Calculations on TaVIr2O8 in Immm (-0.5% biaxial strain in the (001) plane) with HISS yield a magnetization M of 0.00 μB/atom.
Calculations on Au2 La1 Si2 Zn1 in P3̄m1 with DFT-HSE06 yield a formation enthalpy of -0.48 eV atom⁻¹.